Crystal	Functional	Remark	Result
gas-phase protolysis MoHCp2I + HI → MoCp2I2 + H2	transition-state theory with Eckart tunneling on ωB97M-V//ωB97X-D3(BJ)	this method missed its lab check on rates	log10 of the high-pressure-limit rate constant (cm³ molecule⁻¹ s⁻¹) at 100 °C -27.5; log10 of the high-pressure-limit rate constant (cm³ molecule⁻¹ s⁻¹) at 200 °C -24.4; log10 of the high-pressure-limit rate constant (cm³ molecule⁻¹ s⁻¹) at 300 °C -22.3; log10 of the high-pressure-limit rate constant (cm³ molecule⁻¹ s⁻¹) at 400 °C -20.9
gas-phase reaction RuOF4 + HBr → RuOBrF3 + HF	transition-state theory with Eckart tunneling on ωB97M-V//ωB97X-D3(BJ)	this method missed its lab check on rates; part of the path wasn't followed, so the barrier may be higher	log10 of the high-pressure-limit rate constant (cm³ molecule⁻¹ s⁻¹) at 100 °C -19.5; log10 of the high-pressure-limit rate constant (cm³ molecule⁻¹ s⁻¹) at 200 °C -18.1; log10 of the high-pressure-limit rate constant (cm³ molecule⁻¹ s⁻¹) at 300 °C -17.2; log10 of the high-pressure-limit rate constant (cm³ molecule⁻¹ s⁻¹) at 400 °C -16.5
gas-phase ligand exchange between NbF5 and BBr3 to form NbBrF4 and BBr2F	transition-state theory with Eckart tunneling on PW6B95-D3(BJ)//ωB97X-D3(BJ)	not checked against measurements; overstated, as the saddle lies below the reactants	log10 of the high-pressure-limit rate constant (cm³ molecule⁻¹ s⁻¹) at 100 °C -15.1; log10 of the high-pressure-limit rate constant (cm³ molecule⁻¹ s⁻¹) at 200 °C -15.0; log10 of the high-pressure-limit rate constant (cm³ molecule⁻¹ s⁻¹) at 300 °C -15.0; log10 of the high-pressure-limit rate constant (cm³ molecule⁻¹ s⁻¹) at 400 °C -14.9
gas-phase ligand exchange between Sn(CH3)3Cl and Al(CH3)3 to form Sn(CH3)4 and Al(CH3)2Cl	transition-state theory with Eckart tunneling on r²SCAN-D4//ωB97X-D3(BJ)	not checked against measurements	log10 of the high-pressure-limit rate constant (cm³ molecule⁻¹ s⁻¹) at 100 °C -17.0; log10 of the high-pressure-limit rate constant (cm³ molecule⁻¹ s⁻¹) at 200 °C -16.6; log10 of the high-pressure-limit rate constant (cm³ molecule⁻¹ s⁻¹) at 300 °C -16.3; log10 of the high-pressure-limit rate constant (cm³ molecule⁻¹ s⁻¹) at 400 °C -16.1
gas-phase reaction Ta(CH3O)2(OH)3 + H2O → Ta(CH3O)(OH)4 + CH3OH	transition-state theory with Eckart tunneling on ωB97M-V//ωB97X-D3(BJ)	this method missed its lab check on rates; overstated, as the saddle lies below the reactants	log10 of the high-pressure-limit rate constant (cm³ molecule⁻¹ s⁻¹) at 100 °C -13.3; log10 of the high-pressure-limit rate constant (cm³ molecule⁻¹ s⁻¹) at 200 °C -13.3; log10 of the high-pressure-limit rate constant (cm³ molecule⁻¹ s⁻¹) at 300 °C -13.4; log10 of the high-pressure-limit rate constant (cm³ molecule⁻¹ s⁻¹) at 400 °C -13.3
gas-phase ligand exchange between RhF6 and BCl3 to form RhClF5 and BCl2F	transition-state theory with Eckart tunneling on r²SCAN-D4//ωB97X-D3(BJ)	not checked against measurements; in ωB97M-V at 300 °C it's limited by collisions, so only an upper bound; overstated, as the saddle lies below the reactants; the pair may be trapped as a complex	log10 of the high-pressure-limit rate constant (cm³ molecule⁻¹ s⁻¹) at 100 °C -15.0; log10 of the high-pressure-limit rate constant (cm³ molecule⁻¹ s⁻¹) at 200 °C -14.6; log10 of the high-pressure-limit rate constant (cm³ molecule⁻¹ s⁻¹) at 300 °C -14.3; log10 of the high-pressure-limit rate constant (cm³ molecule⁻¹ s⁻¹) at 400 °C -14.1
gas-phase protolysis Ru(CH3)Cp(CO)2 + CH3OH → Ru(CH3O)(CH3)(CO)2 + CpH	transition-state theory with Eckart tunneling on r²SCAN-D4//ωB97X-D3(BJ)	the same calculation in ωB97M-V missed its lab check on rates	log10 of the high-pressure-limit rate constant (cm³ molecule⁻¹ s⁻¹) at 100 °C -28.7; log10 of the high-pressure-limit rate constant (cm³ molecule⁻¹ s⁻¹) at 200 °C -25.3; log10 of the high-pressure-limit rate constant (cm³ molecule⁻¹ s⁻¹) at 300 °C -23.3; log10 of the high-pressure-limit rate constant (cm³ molecule⁻¹ s⁻¹) at 400 °C -21.9
gas-phase oxygen transfer Rh(EtCp) + N2O → RhO(EtCp) + N2	transition-state theory with Eckart tunneling on PW6B95-D3(BJ)//ωB97X-D3(BJ)	the same calculation in ωB97M-V missed its lab check on rates; needs a change of spin, so may be far slower; overstated, as the saddle lies below the reactants; a far lower saddle may exist	common logarithm of the limiting high-pressure second-order rate constant in cm³/(molecule·s) at 100 °C via the triplet pathway -9.9; common logarithm of the limiting high-pressure second-order rate constant in cm³/(molecule·s) at 200 °C via the triplet pathway -10.6; common logarithm of the limiting high-pressure second-order rate constant in cm³/(molecule·s) at 300 °C via the triplet pathway -11.1; common logarithm of the limiting high-pressure second-order rate constant in cm³/(molecule·s) at 400 °C via the triplet pathway -11.4